vdW-DF2 predicts that Zr(NMe2)4 adsorbed on bare Al(111) (coverage 0.91 per nm², intact) (remark: may include a relaxation of the slab itself) has a minimum N-Al distance between adsorbate N and surface Al of 1.99 Å. rev-vdW-DF2 gives CH3NHCH2CH2N(CH3)CH3 on the Al-terminated (10-11) surface of Ni2Al3 a nearest surface Al distance from adsorbate N of 2.13 Å, a longest C-N bond length in the adsorbate of 1.50 Å and a r(C–C) within the adsorbate of 1.53 Å. rev-vdW-DF2 predicts that NH2 on the (001) face of Al/Cu-terminated η2-CuAl in the b < c < a setting has a nearest surface Al distance from adsorbate N of 2.04 Å and an internal N-H bond length of the adsorbate of 1.03 Å. r2SCAN+rVV10 gives HNMe2 adsorbed on hydroxylated α-Al2O3(1-102), with 4.1 terminal OH and 4.1 bridging OH per nm² (coverage 0.82 × 10¹⁴ cm⁻², molecular state) a minimum N-Al distance between adsorbate N and surface Al of 2.06 Å, a length of the shortest N-H···O H-bond, measured from the adsorbate H atom to the acceptor of 1.92 Å, a largest change in carbon-nitrogen bond length on adsorption of 0.036 Å and a largest change in nitrogen-hydrogen bond length on adsorption of 0.012 Å. rev-vdW-DF2 gives CH3N on the Al-terminated (100) surface of NiAl a nearest surface Al distance from adsorbate N of 1.92 Å, an internal C-H bond length of the adsorbate of 1.10 Å and an internal C-N bond length of the adsorbate of 1.48 Å.